Simulation summary

When an H atom (of a hydroxyl; nearest O at 0.991 and 1.83 Å; its O has In at 2.15 Å (which has 6 O), In at 2.25 Å (6 O), In at 2.51 Å (6 O)) at interstitial H (charge +1; as a hydroxyl; nearest metals In at 2.5 Å, In at 2.7 Å, Ga at 2.7 Å, Ga at 2.9 Å and In at 3.1 Å) in amorphous form of InGaZnO4 is calculated with LAK on r2SCAN geometries (remark: such values missed their lab check, which had only other elements; a learned potential made the glass), the C_Q(²H) is 0.219 MHz and the electric-field-gradient (EFG) asymmetry η is 0.06.